DFT results

| Compound | Symmetry | System | Functional | Electron affinity [eV] |
|---|---|---|---|---|
| SnAt$_2$ | - | atomically thin sheet | SOGGA | 4.0 |
| ZrTiI4 | - | V substituting for Zr in a sheet, 1 in 6 | HISS | 3.4 |
| Ca2MnBr6 | - | neutral Mn-on-Ca antisite in a sheet, 27-atom cell | DFT-PBEsol | 4.3 |
| (010) ordered Sn$_{0.4}$Ge$_{0.6}$Se$_{0.8}$Te$_{0.2}$ surface | Cm, monoclinic | 6.1 Å film | DFT-HSE06 | 4.0 |